First-principles data

According to GGA-PBEsol, Ru3Co (P-6m2) (under biaxial strain of -2% in the (0001) plane) (remark: doubtful) has a shortest center-to-vertex distance in the Co coordination polyhedron of 2.522 Å and an out-of-plane strain normal to (0001) of 0.619 %.